Computed values

* pyrite-type ruthenium disulphide in Pa-3: r²SCAN+D3(BJ) Poisson's ratio (Hill average) 0.212, longitudinal speed of sound in a polycrystal 7.714 km/s, transverse speed of sound in a polycrystal 4.666 km/s, elastic Debye temperature 627.1 K
* C15 ZrCo2 in Fd-3m: DFT (r2SCAN) Poisson's ratio (Hill average) 0.301, longitudinal speed of sound in a polycrystal 6.109 km/s, transverse speed of sound in a polycrystal 3.260 km/s, elastic Debye temperature 457.3 K; vs lab value: Debye temperature = 420 K (from elastic constants)